Compound, Symmetry, System, Method, Mean screening shift of C 1s [eV]
Li4Zn2(CN2)2C, I-4m2, element: C, DFT-r2SCAN, 0.46